{"formula": "ZrSnPtS₄Se₂", "sg": "Cm", "xc": "LDA", "remark": "doubtful: it includes the strain energy of another functional's geometry", "mixing energy relative to ZrSn₂S₄Se₂ and ZrPt₂S₄Se₂ in the Cm structure [meV/atom]": 0.605}